Computed values

## B2PSb in C2/m
r2SCAN results
heat of formation: 0.93 eV per atom

## NbGe2 in Fddd
PET-OMat-S (machine-learned potential) results
frequency of the lowest Γ-point optical mode (negative values denote imaginary frequencies): 102.8 cm⁻¹